DFT results

Sc2GaAlO6 in P-6m2 / DFT (PBEsol) / Θ$_{D}$ (elastic) 700.8 K
TiCrAlC in P63mc / DFT (PBEsol) / atomic volume 12.0 Å³/atom
GaAlSb2 in P-4m2 / PET-MAD-S 1.6 (machine-learned potential) / C$_{44}$ 35.26 GPa / polycrystalline Poisson's ratio ν (Hill average) 0.272 / calculated Vickers hardness (empirical relation) 4.063 GPa / polycrystalline longitudinal elastic wave velocity v$_{l}$ 4.215 km s⁻¹ / transverse elastic wave velocity in the polycrystal 2.360 km s⁻¹ / Θ$_{D}$ (elastic) 253.9 K; vs experiment: Al0.5Ga0.5Sb (alloy, F-43m): Knoop hardness 335 kgf/mm² (polycrystal)
rhombohedral Mn$_{2}$HfTiO$_{6}$ in R3 / DFT (LDA) (remark: doubtful) / harmonic average of the effective mass of holes over crystal directions 5.186 mₑ